At the rev-vdW-DF2 level, MoOCl4* on Mo3Si(110) (Si-terminated) with 17.7 Mo per nm² pre-adsorbed (in-plane cell area 1.35 nm²) (remark: an adsorbed state may be short-lived; it may split as it lands) shows a shortest Mo-Mo bond length at the adsorbate/surface interface of 2.75 angstrom, a nearest-neighbour Cl_ads–Mo_surf distance of 2.37 angstrom, a nearest-neighbour O_ads–Mo_surf distance of 2.04 angstrom, a longest intra-adsorbate Mo-Cl bond length of 2.58 angstrom and an intra-adsorbate Mo–O bond length of 2.22 angstrom.